{"formula": "trigonal InNi2Te3", "sg": "P-3m1", "xc": "r2SCAN+rVV10", "reflectivity at 450 nm [%]": 50, "reflectivity at 550 nm [%]": 58, "reflectivity at 633 nm [%]": 61, "reflectivity at 650 nm [%]": 61}
{"formula": "tetragonal Ag5LiCl8", "sg": "I-4", "xc": "DFT (r2SCAN)", "formation energy per atom [eV atom⁻¹]": -0.80}
{"formula": "tetragonal Ga4AuTi5", "sg": "P4/mmm", "xc": "DFT (r2SCAN)", "volume [Å³ per atom]": 15.7}
{"formula": "CaC2", "sg": "Immm", "xc": "DFT (r2SCAN)", "electron effective mass along c [m_e]": 0.41, "conduction-band effective mass along b [m_e]": 0.67, "conduction-band effective mass along a [m_e]": 1.4}
{"formula": "DyCu(TeO3)2Cl", "sg": "P21/c", "xc": "hybrid DFT (HSE06)", "remark": "4f moments left out", "maximum absolute local magnetic moment on Cu (atomic-sphere integration) [μB]": 0.75}
{"formula": "orthorhombic AlGaCuMn", "sg": "Pmmm", "xc": "DFT (r2SCAN)", "average Bader volume of Mn [Å^3]": 13.2, "average Bader volume of Cu [Å^3]": 14.8, "average Bader volume of Ga [Å^3]": 16.1, "average Bader volume of Al [Å^3]": 9.4}
{"formula": "monoclinic LaCl2F", "sg": "C2/c", "xc": "DFT (r2SCAN)", "average Bader charge of La [e]": 2.25, "average Bader charge of Cl [e]": -0.74, "average Bader charge of F [e]": -0.78}
{"formula": "monoclinic ordered BaPd3Sn0.5Ge0.5", "sg": "C2/m", "xc": "DFT (r2SCAN)", "per-atom electron population of the occupied Sn(5p) states": 3.0, "Sn 5p-band center vs. E_F (occupied states) [eV]": -2.86, "per-atom electron population of the occupied Ge(4s) states": 1.4, "Ge 4s-band center vs. E_F (occupied states) [eV]": -9.24, "per-atom electron population of the occupied Ge(4p) states": 3.0, "Ge 4p-band center vs. E_F (occupied states) [eV]": -3.21}